First-principles data

compound  space group  case  theory  remark  me* [m0]
B5AlN4P2  R3  -1% biaxial strain in the (0001) plane  rSCAN  -  0.65
cubic BeZn3Se4  P-43m  uniaxial [001] strain of -3%  GGA-PBEsol  -  0.14
tetragonal MgBeZn2O4  I-42m  -  rMS-RPBEl  -  0.30
C6H10O6  C2  at 2 GPa  r²SCAN+D3(BJ)  -  7.00
Sr4Zr3O10  I4/mmm  +3% uniaxial strain along [100], other dimensions held  r²SCAN  -  0.55
orthorhombic Hf2TiGeO8  Cmmm  -  r²SCAN+rVV10  -  1.11
rhombohedral CTe14  R-3m  -  rVV10  -  0.17
monoclinic ordered Mg0.5Cd0.25Zn0.25Te  Cm  uniaxial [001] strain of -0.5%  r²SCAN  -  0.17
tetragonal AgZnNbO4  I-4  (001)-plane biaxial strain: -1.5%  GGA-PBEsol  -  0.61
BaHfAsPO8  Cm  +2.4% biaxial strain in the (100) plane  r²SCAN  -  0.71
monoclinic AuAs3O6  P2/m  -  r²SCAN  doubtful: the gap is so narrow that the bands may be inverted  0.61
monoclinic Mg2CdSn3O6  Cm  applied [100]–[010] shear of +2.25%  rev-vdW-DF2  -  0.30
tetragonal ordered Cs1.5Rb0.5S  P-4m2  -  r²SCAN+rVV10  -  0.36
rhombohedral BaBi2O4  R-3m  -  DFT-LDA  -  2.10
triclinic C4H10Se  P1  (010)-plane biaxial strain: +0.5%  r²SCAN+D3(BJ)  doubtful  1.08
3R-LaCuO2  -  ε_biax = +3% in the (11-20) plane, all other strains zero  GGA-PBEsol  -  0.84